DFT results

* V_O + H near the interface of a-HfO2 on a-SiO2, 0.8 Å into the amorphous SiO2 from interface 1: TASK (remark: one site in one model; a metastable level in HSE06; the same calculation in HSE06 missed its lab check) (+1/0) charge transition level above the VBM of amorphous HfO2 3.97 eV